DFT results

silanol-terminated SiO2(101) in the α-cristobalite structure, αOH = 4.9 OH/nm² (single silanols only), reaction O-H* + Co(iPr-amd)2 → O-Co(iPr-amd)* + HiPr-amd (first ligand exchange; iPr-amd = N,N'-diisopropylacetamidinato), surface cell area 1.63 nm² | r2SCAN+rVV10 | Bader charge on the reacting O atom in the transition state: -1.51 e | Bader charge on the reacting H atom in the transition state: 0.62 e | Bader charge on the reacting Co atom in the transition state: 1.22 e